| crystal | system | theory | remark | result |
|---|---|---|---|---|
| α-cristobalite SiO2(101) with 4.9 Q³ silanols/nm² | Ni atom (in HNiS; bonded to S, and to 2 O of the surface) of the adsorbed product of the step O-Ni(C5H5)* + H2S → O-Ni(SH)* + CpH (earlier: NiCp2 binds at O-H and loses Cp as CpH), adsorption density 0.61 nm⁻² | r2SCAN ΔSCF on r2SCAN+rVV10 geometries | its lab check passed, but had no case like this; its calibration, in a metal, may not carry over; the product may have lower forms; less sure, as electrons probably drifted into a level that the hole pulls down; about the mean of a spin-split line; functionals disagree widely; less sure for a transition metal in a compound | core-level Ni 2p3/2 binding energy (from the vacuum level of the adsorbate-free surface, calibrated to one measured line) 861.17 eV |
| In2O3 in the amorphous phase | In atom (bonded to 6 O at 2.12 to 2.33 Å), undefected host, quenched structure no. 7 | r²SCAN | such values missed their lab check, which had only other elements; a learned potential made the glass | quadrupole coupling C_Q of ¹¹⁵In -233 MHz; field-gradient asymmetry η 0.42 |
| HCOOH* dissociation to HCOO* + H* on PF3/Rh(111) with 3.0 PF3 species/nm² | periodic surface cell of 1.01 square nanometres | harmonic transition-state theory on optB88-vdW//rev-vdW-DF2 | the same calculation in rev-vdW-DF2 missed its lab check on clean surfaces' barriers | log10 of the forward rate constant in s⁻¹ (200 °C) 9.8; log10 of the forward rate constant in s⁻¹ (300 °C) 10.4; log10 of the forward rate constant in s⁻¹ (400 °C) 10.8; log10 of the backward rate constant in s⁻¹ (300 °C, per site at unit coverages) 5.2 |
| bare (010) β-Ga2O3 | surface Ga atom (bonded to 5 O; 1.7 Å below the adsorbate-free surface's top heavy atom) beside intact adsorbed hexafluoroacetylacetone (enol), adsorption density 0.73 nm⁻² | r2SCAN ΔSCF on r2SCAN+rVV10 geometries | its lab check passed, but had no case like this; the surface is metastable, as it has a lower form; its calibration, in a metal, may not carry over; at best metastable, as a reacted form is lower; a bond of the surface opens | core-level Ga 2p3/2 binding energy (from the vacuum level of the adsorbate-free surface, calibrated to one measured line) 1123.14 eV |
| clean m-HfO2(001) | B atom (bonded to 4 H and B; 1.8 Å above the adsorbate-free surface's top heavy atom) of intact adsorbed B2H6, adsorption density 0.95 nm⁻² | r2SCAN+rVV10 | the surface is metastable, as it has a lower form; at best metastable, as a reacted form is lower; a bond of the surface opens | shortest bond length B-H 1.18 Å; longest bond length B-H 1.33 Å; bond length B-B 1.70 Å |
| clean Si(001)-2×1 | band of the wag of SiH2 bonded to C and Si (mixed with the rock of CH3 bonded to Si; Si-C stretch of CH3 bonded to Si; one mode per cell) at the reacting site after the step SiH3CH3(g) → SiH2CH3* + H* (at the two atoms of one dimer (bare Si and bare Si)), 2.4 nm² cell | GGA-PBEsol | not checked against measurements; the product may have lower forms; rough, from few k-points | infrared intensity (per cell, summed over both in-plane directions) 18 km/mol |
| rearranged a-Si3N4 + F + NH system | one impact of a neutral 5 eV O atom, normal incidence at 0 K, aimed 0.1 Å off the highest Si, the path missing an F 0.6 Å above the top by 0.69 Å and an Si 0.8 Å below the top by 0.10 Å, z measured downward from the host's highest atom, negative above it | r2SCAN molecular dynamics | the total energy wasn't well conserved; one trajectory, not a mean; a learned potential made the glass | kinetic energy of the projectile (at 1.2 fs) 5.02 eV; kinetic energy of the projectile (at 9.3 fs) 4.96 eV; kinetic energy of the projectile (at 17.4 fs) 3.79 eV; kinetic energy of the projectile (at 29.9 fs) 1.72 eV; kinetic energy of the projectile (at 44.9 fs) 1.67 eV; kinetic energy of the projectile (at 56.9 fs) 2.88 eV |
| bare Au(111) | ordered monolayer of the sulfonic acid C10H5F17O3S (R-SO3H → RSO3* + ½ H2, R = 1H,1H,2H,2H-perfluorodecyl), 3.43 molecules per nm², 1 per cell | rev-vdW-DF2 | this kind of calculation missed its lab check; without the herringbone reconstruction | monolayer thickness (from the uncoated surface's top atom to the molecules', not counting H) 14.8 Å |
| fluorinated rutile SnO2 (110) facet with 9.3 × 10¹⁴ F atoms/cm² | reaction Sn* + F* + CH3SH(g) → Sn(SCH3)* + HF(g) at a top Sn atom (originally bonded to 5 O and 1 F), in-plane supercell area: 1.29 nm2 | RPBE//r2SCAN+rVV10 | not checked against measurements; a structure isn't fully relaxed; its electronic state is in doubt; sensitive to the slab's thickness | reaction energy of the ligand's uptake 0.13 eV |
| AlN(0001) with NH2 (θ = 3/4) and NH3 (θ = 1/4) coadsorbed on separate top-layer Al atoms | F atom (no bond to the surface; accepting 3 H bonds from N) of reacted hexafluorobutadiene (split into C4HF5 (with H from the slab, on N) and F (with no bond to the surface)), adsorption density 1.00 nm⁻² | PBEsol ΔSCF on r2SCAN+rVV10 geometries | not checked against measurements; the slab has an unscreened polarization field; other products may be lower | core-level F 1s binding-energy shift (relative to F bonded to C in gaseous C4F6, F-C 1.35 Å) -7.22 eV |
| ScSi(010) surface reaction cyclo[CH(CH3)CH2CH2CH2CH2](ad) → cyclo[C(CH3)CH2CH2CH2CH2](ad) + H(ad) (Sc/Si-terminated, axis convention c < a < b) | - | RPBE//rev-vdW-DF2 | the reactant is unbound in this method, so this means little | activation barrier from the adsorbed reactant 1.46 eV |
| amorphous InZnO_x (In/Zn = 1/2) | O atom (neighbours Zn at 2.04 Å (which has 4 O), In at 2.06 Å (4 O), In at 2.13 Å (4 O); 1.87 Å from the defect) at an O vacancy (charge +2; the missing O was bonded to 4 In; nearest metals In at 2.1 Å, In at 2.2 Å, In at 2.4 Å, In at 2.8 Å and Zn at 3.0 Å), 1 eV smearing, energy calibration from the experimental ZnO peak position | LAK with a full core hole on r2SCAN geometries | not checked against measurements; a learned potential made the glass; includes a lasting rearrangement of the glass | peak cross-section of the O K-edge absorption (1st of 3 peaks) 1.04 Mb; peak cross-section of the O K-edge absorption (2nd of 3 peaks) 0.79 Mb; peak cross-section of the O K-edge absorption (3rd of 3 peaks) 0.48 Mb |